DFT results

* adlayer of MoCp on Mo/Si-terminated tetragonal MoSi2(110), lateral cell area: 1.61 nm²: rev-vdW-DF2 work function at a coverage of 0.6 per nm² 4.17 eV, q_Bader per adsorbate (average, 0.6 nm⁻²) 0.17 e, work function at a coverage of 1.9 per nm² 3.80 eV, q_Bader per adsorbate (average, 1.9 nm⁻²) 0.02 e, work function at a coverage of 2.5 per nm² 3.73 eV, q_Bader per adsorbate (average, 2.5 nm⁻²) 0.04 e
* Cu grown pseudomorphically on Ag(111), 3 atomic layers thick: r2SCAN+rVV10 workfunction 4.48 eV, nearest-neighbour distance between first-layer atoms and substrate Ag atoms 2.67 angstrom, QTAIM (Bader) charge per atom of the first layer 0.05 e, surface-layer spin moment per atom, magnitude, from Hirshfeld analysis 0.00 Bohr magnetons, surface-layer d-band centre with respect to the Fermi level -2.14 eV
* an adlayer of TiCp on Si-terminated C54-TiSi2(111), 1.82 nm² cell: rev-vdW-DF2 work function at a coverage of 3.9 per nm² 4.04 eV, q_Bader per adsorbate (average, 3.9 nm⁻²) 0.68 e
* adlayer of Cp on Ni/Si-terminated NiSi(010) (axes b < a < c), lateral cell area: 1.73 nm²: rev-vdW-DF2 (remark: a forced packing, past saturation) work function at a coverage of 5.2 per nm² 3.69 eV, q_Bader per adsorbate (average, 5.2 nm⁻²) -0.66 e
* iridium (Ir) in Fm-3m, freestanding 1.09-nm-thick (110)-oriented thin film, slab of 8 atomic layers, ordered H adlayer (9.5 atoms/nm²) on the top surface: r2SCAN (remark: this method missed its lab check on elements' work functions) WF (avg. of top and bottom faces) 5.23 eV
* Ni(100) slab, initially bare, with N surface coverage of 8.3 atoms per square nanometre, A = 0.96 nm² per surface cell: RPBE//r2SCAN+rVV10 (remark: its electronic state is in doubt; r2SCAN+rVV10 missed its lab check on level shifts) surface work function 5.02 eV, change in surface work function compared with the surface before modification 0.24 eV
* atomic carbon adsorbed as a layer on Ru(10-11), lateral cell area: 0.93 nm²: rev-vdW-DF2 (remark: lies above a mixture of thinner and denser layers in rev-vdW-DF2) work function at a coverage of 9.7 per nm² 5.83 eV, q_Bader per adsorbate (average, 9.7 nm⁻²) -0.60 e
* CO overlayer on Mo(110), lateral cell area: 1.12 nm²: rev-vdW-DF2 work function at a coverage of 12.5 per nm² 6.69 eV, q_Bader per adsorbate (average, 12.5 nm⁻²) -0.38 e, work function at a coverage of 14.3 per nm² 7.20 eV, q_Bader per adsorbate (average, 14.3 nm⁻²) -0.40 e